{"formula": "SiP", "sg": "C2/m", "case": "+3% uniaxial strain along [010]", "xc": "rVV10", "lowest ω_opt(Γ) (< 0 if imaginary) [cm^-1]": 95.20}
{"formula": "orthorhombic AlCuMo3Nb3", "sg": "Pmm2, orthorhombic", "xc": "PET-OMat-S (machine-learned potential)", "lowest ω_opt(Γ) (< 0 if imaginary) [cm^-1]": 63.15}
{"formula": "orthorhombic AuRbS", "sg": "Cmcm, orthorhombic", "xc": "PBEsol", "lowest ω_opt(Γ) (< 0 if imaginary) [cm^-1]": 31.26}
{"formula": "tetragonal AuCoSr4", "sg": "P4/mmm, tetragonal", "xc": "HSE06", "lowest ω_opt(Γ) (< 0 if imaginary) [cm^-1]": 15.23}